First-principles data

PBEsol predicts that the (001) surface of CoNiSi2 [P21] (8.8 Å film) has a calculated band gap of 0.0 eV.
PBE+D3(BJ) predicts that Bi replacing Te in trigonal ordered WSe$_{1.5}$Te$_{0.5}$ [P3m1] (on 1 of 4 sublattice sites) (remark: doubtful: the moment doesn't fit the electron count, so bands are partly filled on this k-mesh) has a total spin magnetic moment of the cell of 0.698 μ_B and a largest atomic spin magnetic moment of 0.088 μ_B.
PBEsol predicts that the (11$\bar{2}$0) facet of rhombohedral Ag1 Al1 [R$\bar{3}$m] (film 7.3 angstroms in thickness) has a work function φ of 4.4 eV.
PBEsol predicts that a sheet of CdCl$_2$ (cadmium chloride) (at an in-plane biaxial strain of +0.8%) has an EA of 4.0 eV.